We ran r2SCAN on In in fcc Cu at the Σ = 11 symmetric tilt boundary, GB plane (332), rotation axis [1-10] (solute on the roomiest Cu site, 1.20 nm² of boundary per solute atom) (remark: this method missed its lab check) and found that its segregation energy ΔE_seg from a bulk Cu substitutional site (negative if bound) is -0.67 eV.